Calculated properties

r2SCAN+rVV10 predicts that the reaction N-H* + Ru(tmm)(CO)3 → N-Ru(CO)3(tmm·H)* (Ru(tmm)(CO)3 = tricarbonyl(trimethylenemethane)ruthenium) at a full inhibitor layer of benzoic acid (bound by PhCOOH + NH2* → C7H5O2* + NH3; 4.3 per nm²) on a-Si3N4 surface bearing 4.3 NH2 groups and 4.3 NH groups per nm² (1.16 nm² surface unit cell) (remark: not checked against measurements; from a constrained structure, not a true saddle; its edge-sharing tetrahedra may be unusually reactive; one patch of a glass that a learned potential made; the slab has a lower form) has an E_TS relative to the separated reactants of 4.33 eV, an energy barrier with respect to the adsorbed state of 4.82 eV and an inhibitor-induced shift in transition-state energy (inhibited minus uninhibited surface, each at its best site) of 3.96 eV.